Calculated properties

According to SOGGA, orthorhombic IrGe (Pnma) has an electronic density of states near the Fermi level (within about 0.2 eV) of 0.559 states/eV per atom.

According to r2SCAN, trigonal Ba$_{2}$SrAl$_{2}$SnSe$_{9}$ (P-3m1) has a mass per unit volume of 5.163 g/cm³, a mean nearest-neighbour (NN) spacing of 2.735 Å, a cell length a of 7.235 Å, a c of 8.839 Å and an average nearest-neighbor distance at the 2-coordinate Se site of 2.557 Å.